KBiF4 (potassium bismuth fluoride) in Pnma, element: F
functional: r2SCAN, harmonic
lowest optical phonon at Γ (negative if imaginary) by r2SCAN: 7 cm⁻¹
highest phonon at Γ without the LO shift by r2SCAN: 412 cm⁻¹
lowest phonon among the waves that double the cell (negative if imaginary) by r2SCAN: 6 cm⁻¹
most imaginary phonon (negative, or 0 if there is none) by r2SCAN: 0 cm⁻¹
top of the phonon spectrum by r2SCAN: 424 cm⁻¹
mean phonon frequency by r2SCAN: 200 cm⁻¹

Ba6SrYb2Al6O18 in R-3m
functional: r2SCAN, harmonic
lowest optical phonon at Γ (negative if imaginary) by r2SCAN: 43 cm⁻¹
highest phonon at Γ without the LO shift by r2SCAN: 908 cm⁻¹
lowest phonon among the waves that double the cell (negative if imaginary) by r2SCAN: 45 cm⁻¹
most imaginary phonon (negative, or 0 if there is none) by r2SCAN: 0 cm⁻¹
top of the phonon spectrum by r2SCAN: 917 cm⁻¹
mean phonon frequency by r2SCAN: 333 cm⁻¹